DFT results

compound & case & theory & remark & equilibrium charge state for E$_{F}$ = E$_{VBM}$ of 4H-SiC [e] & stable charge q for a Fermi energy at the 4H-SiC conduction-band edge [e] \\
\hline
P on C's site with added H near the interface of SiO2 on 4H-SiC(11-20) & 2.1 Å into the 4H-SiC from interface 1 & r2SCAN & one site in one model; shallow levels aren't counted; includes a wider rearrangement of the stack & 2 & 0.00 \\
C dangling bond (backed by three Si) with added OH near the interface of Al2O3 on 4H-SiC(0001) & 4H-SiC(000$\bar{1}$) C-face/Al$_{2}$O$_{3}$, interface no. 2, 1.0 Å on the semiconductor side & HSE06 & one site in one model; shallow levels aren't counted; a lower structure may be missing; includes a wider rearrangement of the stack; involves a charge that breaks a bond of the interface's own; the carrier is trapped on other atoms nearby; its depth differs with its charge & 0.00 & -2 \\